DFT results

compound	space group	system	theory	remark	formation enthalpy [eV]
BaSe$_3$	Pc, no. 7	point defect V$_{\mathrm{Se}}^{0}$ (site 1 of 3), 32-atom cell, Se-rich	PET-OMat-S (machine-learned potential)	-	0.52
Hf$_4$NbN$_5$	I4/m, no. 87	point defect V$_{\mathrm{N}}^{0}$ (next to 5 Hf and 1 Nb), 30-atom cell, from the pure elements	PBEsol	-	3.25
Sr2Ca4La	P3m1	neutral Ca vacancy (next to 6 Ca and 6 Sr), 28-atom cell, from the pure elements	PBEsol+SOC	-	1.09
Hf3Zr3TaN8	R-3m	neutral Ta-on-Hf antisite, 30-atom cell, from the pure elements	PET-OMat-S (machine-learned potential)	-	1.65
Ag2RhCl6	R-3	neutral missing Rh atom, 36-atom cell, μi = μi(pure element)	rVV10	-	2.68
Pd$_2$Se$_3$	R$\bar{3}$c, no. 167	point defect V$_{\mathrm{Pd}}^{0}$, 30-atom cell, Se-rich	LDA	doubtful: it includes the strain energy of another functional's geometry	0.73
CaRhN	P4$_2$/mmc, no. 131	point defect V$_{\mathrm{N}}^{0}$, 24-atom cell, from the pure elements	r2SCAN+SOC	-	3.21
Y$_3$GeC	Cmcm, no. 63	point defect N$_{\mathrm{i}}^{0}$, 30-atom cell, from the pure elements	PBEsol	-	-2.20
Pt$_7$Cu$_5$	Pmm2, no. 25	point defect V$_{\mathrm{Pt}}^{0}$ (site 5 of 5), 36-atom cell, Cu-rich	r2SCAN+SOC	doubtful: it includes the strain energy of another functional's geometry	1.18
Pd2AuTe6	P-31m	neutral H at an interstitial site, 27-atom cell, μi = μi(pure element)	HSE06	doubtful: it includes the strain energy of another functional's geometry	0.66
CaRhSiN	P4/nmm, no. 129	point defect V$_{\mathrm{Si}}^{0}$, 32-atom cell, from the pure elements	MACE-MPA-0 (machine-learned potential)	-	4.95
RaB$_2$SnO$_6$	R$\bar{3}$, no. 148	point defect B$_{\mathrm{i}}^{0}$, 40-atom cell, from the pure elements	PBEsol	doubtful: the cell's symmetry or starting geometry may have kept it from a lower structure	6.87
Ba3FeTa2O9	P-3m1	neutral Ba vacancy (site 1 of 2), 30-atom cell, from the pure elements	r2SCAN	doubtful: the reference from which the result counts may be unsound	5.03
Nb$_2$Mo$_4$IrAl	Pm, no. 6	point defect Ir$_{\mathrm{Nb}}^{0}$ (site 1 of 2), 32-atom cell, from the pure elements	PBEsol	-	-0.18
Ba3Rh7B2	C2/m	neutral Ba vacancy (20-fold site), 36-atom cell, from the pure elements	PBEsol	-	2.77
Ba$_3$Sr$_3$Ca$_8$	P$\bar{1}$, no. 2	point defect V$_{\mathrm{Ba}}^{0}$ (next to 2 Ba, 6 Ca and 4 Sr), 28-atom cell, from the pure elements	HSE06	doubtful: it includes the strain energy of another functional's geometry	0.98
Na2Ti6O13	C2/m	neutral O vacancy (site 1 of 7), 42-atom cell, from the pure elements	vdW-DF2	doubtful: it includes the strain energy of another functional's geometry	6.10
ScPd$_6$Sn$_2$	P$\bar{6}$2m, no. 189	point defect O$_{\mathrm{i}}^{0}$, 27-atom cell, from the pure elements	HSE06	doubtful: it includes the strain energy of another functional's geometry	-1.05
ordered Hf$_{0.5}$Ti$_{0.5}$Al$_2$	F$\bar{4}$3m, no. 216	point defect V$_{\mathrm{Ti}}^{0}$, 48-atom cell, from the pure elements	MACE-MPA-0 (machine-learned potential)	-	2.46
Y$_8$SiBi$_3$Te$_4$	R$\bar{3}$m, no. 166	point defect V$_{\mathrm{Y}}^{0}$ (next to 3 Bi and 3 Te), 32-atom cell, from the pure elements	r2SCAN	-	1.63
MgC2O4	P21/c	neutral Cu interstitial, 28-atom cell, from the pure elements	AM05	doubtful: it includes the strain energy of another functional's geometry	3.55
AgAlGeS$_4$	I$\bar{4}$, no. 82	point defect V$_{\mathrm{Ge}}^{0}$, 35-atom cell, from the pure elements	SCAN+rVV10	doubtful: it includes the strain energy of another functional's geometry	3.46
SnGe$_5$Si$_8$	Cm, no. 8	point defect V$_{\mathrm{Ge}}^{0}$ (next to 1 Ge, 1 Si and 2 Sn), 42-atom cell, from the pure elements	PET-OMat-S (machine-learned potential)	-	1.50
IrPt$_2$Ni$_3$Al$_6$	P4mm, no. 99	point defect V$_{\mathrm{Pt}}^{0}$ (next to 8 Al, 1 Ni and 5 Pt), 48-atom cell, from the pure elements	HSE06	doubtful: it includes the strain energy of another functional's geometry	1.58
BaRhPtIn$_2$	P4/nmm, no. 129	point defect V$_{\mathrm{Ba}}^{0}$, 30-atom cell, from the pure elements	MS1	doubtful: it includes the strain energy of another functional's geometry	3.71
MgY$_2$Pd$_3$Al$_4$	P$\bar{4}$m2, no. 115	point defect V$_{\mathrm{Pd}}^{0}$ (8-fold site), 40-atom cell, from the pure elements	r2SCAN	-	2.68
GeSi$_5$C$_5$Sn	P2, no. 3	point defect V$_{\mathrm{C}}^{0}$ (site 2 of 3), 24-atom cell, from the pure elements	PBEsol	-	1.03
CdFe$_2$O$_4$	I4$_1$/amd, no. 141	point defect V$_{\mathrm{Cd}}^{0}$, 28-atom cell, from the pure elements	TPSS	doubtful: it includes the strain energy of another functional's geometry	2.31
Ta$_3$MoC$_2$	P3m1, no. 156	point defect V$_{\mathrm{Ta}}^{0}$ (site 1 of 3), 24-atom cell, from the pure elements	PET-OMat-S (machine-learned potential)	-	4.45
Cd$_4$HgSeTe$_4$	Cm, no. 8	point defect V$_{\mathrm{Te}}^{0}$ (next to 4 Cd), 30-atom cell, from the pure elements	LDA	doubtful: it includes the strain energy of another functional's geometry	3.04
InGaAsSb	Pmm2, no. 25	point defect In$_{\mathrm{Ga}}^{0}$ (site 3 of 3), 24-atom cell, from the pure elements	N12	doubtful: it includes the strain energy of another functional's geometry	0.19
TaW4Mo	P-3m1	neutral W-on-Ta antisite, 36-atom cell, from the pure elements	HSE06	doubtful: it includes the strain energy of another functional's geometry	0.46